Calculated properties

## clean Si(001)-2×1, reaction SiH2I2(g) → SiH2I* + I* (dissociative adsorption; the two halves go to neighbouring atoms of two dimers in one row) at whichever two nearby dimer atoms give the lowest path (bare Si and bare Si), 2.36 nm² cell
r2SCAN+rVV10 results
remark: not checked against measurements
pre-reaction adsorption energy, negative when bound: -0.78 eV
energy of the product at the best site found, relative to the separated reactants: -2.99 eV

## amorphous SiO2 with an OH coverage of 4.1 nm⁻², etch step (*O)SiF3 + H2O(g) → *OH + SiF3(OH)(g) (H2O breaking the last Si-O back bond; once the site has reacted with 2 HF), Si site, starting bonds (Å): F 1.57, F 1.57, F 1.57, O 1.59, cell 1.45 nm²
HSE06-D3(BJ)//r2SCAN+rVV10 results
remark: not checked against measurements; one patch of a glass that a learned potential made; one site of one small amorphous model; the surface is metastable, as it has a lower form
binding energy of the reactant on the surface before reaction (negative if bound): -0.82 eV
E_rxn, isolated reactants to isolated products: 0.31 eV
reaction energy from the separated reactants to the separated products, at the best site found: 0.30 eV
energy of reaction from the isolated reactants to the adsorbed products, without desorption: -0.37 eV
ΔE_des of the gaseous product: 0.68 eV

## clean Ge(111)-2×2 with adatoms, reaction GeH4(g) → GeH3* + H* (dissociative adsorption; GeH3 goes to the Ge rest atom and H to the Ge adatom) at an adatom and the nearest rest atom (bare Ge and bare Ge), 1.66 nm² cell
rev-vdW-DF2//r2SCAN+rVV10 results
remark: not checked against measurements
pre-reaction adsorption energy, negative when bound: -0.25 eV
energy of reaction, from isolated reactants to product: -0.71 eV

## H-terminated Si0.5Ge0.5(100)-(2×1) surface with one H per dimer atom, etch step (*Ge)2(*SiH)GeH + H2O(g) → (*Ge)2(*SiH)Ge(OH) + H2(g) (H2O replacing H), A = 1.22 nm² per surface cell
ωB97M-V//r2SCAN+rVV10 results
remark: not checked against measurements; one random arrangement of the alloy
binding energy of the reactant on the surface before reaction (negative if bound): -0.27 eV
E_rxn, isolated reactants to isolated products: 0.10 eV
energy of reaction from the isolated reactants to the adsorbed products, without desorption: -0.01 eV
ΔE_des of the gaseous product: 0.11 eV

## hydroxylated alpha-Al2O3 (0001) surface with 15.3 bridging OH groups per square nanometre, reaction O-H* + MoCl5 → O-MoCl4* + HCl (first ligand exchange), lateral cell area of 1.37 nm²
r2SCAN+rVV10 results
remark: not checked against measurements
pre-reaction adsorption energy, negative when bound: -1.27 eV
energy of reaction between isolated reactants and isolated products: -1.19 eV
reaction energy at the most stable site found, from separated reactants to separated products: -1.25 eV
energy of reaction from isolated reactants to adsorbed products, before any product desorbs: -1.66 eV
energy of desorption of the gaseous product: 0.47 eV